Computed values

Calculations on Sb3AlNAs3 in No. 8 (-1.5% biaxial strain in the (001) plane) with PBEsol yield a computed band gap of 0.00 eV.
With SevenNet-l3i5+D3(BJ) (machine-learned potential), we obtain for MgCd2ZnTe4 in No. 160 (remark: without LO-TO splitting) a highest zone-center phonon of 260 cm-1.
Calculations on CsRbAl2S4 in C2 (-3% uniaxial strain along [010]) with r2SCAN (remark: without LO-TO splitting) yield a highest zone-center phonon of 528 cm-1.
With r2SCAN, we obtain for BaSr2CaTa2O9 in No. 164 a mean electronic relative permittivity of 4.075, a long-wavelength refractive index (mean over directions) of 2.019 and a birefringence (extraordinary less ordinary index) of -0.035.
Calculations on Be4CdS5 in No. 119 with PET-OMAD-S (machine-learned potential) yield an elastic constant C44 of 53.75 GPa, a Poisson's ratio (Hill average) of 0.268, a longitudinal speed of sound in a polycrystal of 6.768 km/s, a transverse speed of sound in a polycrystal of 3.810 km/s and an elastic Debye temperature of 501.5 K.
Calculations on Zr3TaN in No. 221 with PBEsol (remark: without LO-TO splitting) yield a highest zone-center phonon of 536 cm-1.
Calculations on CsSnGaF6 in P1 (-2.4% uniaxial strain along [001]) with HSE06 (remark: doubtful: this method may have relaxed the cell to another structure than the given one; without LO-TO splitting) yield a highest zone-center phonon of 569 cm-1.
Calculations on XeBr2 (xenon dibromide) in No. 139 with SevenNet-0+D3(BJ) (machine-learned potential) (remark: doubtful: it relaxed to a cell whose proportions differ from the given one's by over 8%) yield a volume of 40.2 Å³/atom.
With PBEsol, we obtain for CsBiS2 in R3m a long-wavelength refractive index (mean over directions) of 2.813.
Calculations on CaCd2ZnSe4 in No. 160 (at 2 GPa) with PET-MAD-S 1.6 (machine-learned potential) (remark: without LO-TO splitting) yield a highest zone-center phonon of 271 cm-1.
Calculations on NaTlCdTe2 in No. 12 with PBEsol (remark: doubtful) yield a static dielectric constant of 18.6.
With r2SCAN, we obtain for Ag2ZnSnS2Te2 in Fmm2 a volume of 27.3 Å³/atom.
Calculations on ScTa2Al4 in No. 139 with PBEsol yield an elastic constant C33 of 258.9 GPa, an elastic constant C44 of 87.58 GPa, a Poisson's ratio (Hill average) of 0.229, a longitudinal speed of sound in a polycrystal of 5.912 km/s, a transverse speed of sound in a polycrystal of 3.506 km/s and an elastic Debye temperature of 445.8 K.
Calculations on Sr2CdO3 in Immm (on the lattice of Ca2CdO3) with TASK yield a computed band gap of 1.55 eV.
With RS-DDH, we obtain for SrTa2S6 in No. 162 a computed band gap of 2.11 eV.
With MACE-MPA-0+D3(BJ) (machine-learned potential), we obtain for Al4SiGe3P4 in No. 8 (+2% biaxial strain in the (001) plane) a volume of 21.4 Å³/atom.
With LDA, we obtain for Nb3TiRh2 in P4mm a formation energy of -0.30 eV/atom.
With vdW-DF2, we obtain for ZnSnF6 in P312 an elastic constant C13 of 39.87 GPa, an elastic constant C33 of 102.8 GPa, an elastic constant C44 of 36.47 GPa, a Poisson's ratio (Hill average) of 0.278, a longitudinal speed of sound in a polycrystal of 4.313 km/s and a transverse speed of sound in a polycrystal of 2.391 km/s.
Calculations on InAu2Sb in R-3m with HSEsol yield a lowest optical phonon at the zone centre (negative if imaginary) of 79.67 cm⁻¹.
With r2SCAN, we obtain for Hf5AlN4 in I4/m (at 6 GPa) a lowest optical phonon at the zone centre (negative if imaginary) of 74.92 cm⁻¹.
Calculations on CaRu2P2 in No. 139 with r2SCAN yield a volume of 16.1 Å³/atom.
Calculations on CaWF6 in No. 225 with LDA yield a computed band gap of 0.00 eV.
With MACE-MPA-0 (machine-learned potential), we obtain for Cd2Si2P3Sb in No. 5 a formation energy of -0.13 eV/atom.
With HSE06, we obtain for CsScCdF6 in No. 149 an elastic constant C33 of 25.29 GPa, an elastic constant C44 of 8.92 GPa, a Poisson's ratio (Hill average) of 0.330, a longitudinal speed of sound in a polycrystal of 3.340 km/s, a transverse speed of sound in a polycrystal of 1.683 km/s and an elastic Debye temperature of 204.1 K.
Calculations on Ga4B2As5Sb in No. 156 with PET-MAD-S 1.6 (machine-learned potential) yield a volume of 20.4 Å³/atom.
Calculations on Ta2W4Mo in R-3m (-0.8% uniaxial strain along [0001]) with HSE06 yield a computed band gap of 0.00 eV.
With HSE06, we obtain for HfMn3P2 in I4mm (remark: doubtful) a volume of 15.5 Å³/atom.
With MACE-MPA-0 (machine-learned potential), we obtain for WPd3 in No. 194 a bulk modulus of 212 GPa.
Calculations on LaScSe3 in No. 62 with HSE06 yield an electron effective mass of 0.78 m_e.
With r2SCAN, we obtain for KCuS in No. 63 a computed band gap of 1.95 eV.
With SevenNet-0 (machine-learned potential), we obtain for La2Ru3Pt in No. 166 a formation energy of -0.39 eV/atom.
With PET-OMat-S+D3(BJ) (machine-learned potential), we obtain for KNaRbIrH6 in No. 216 (remark: without LO-TO splitting) a highest zone-center phonon of 2196 cm-1.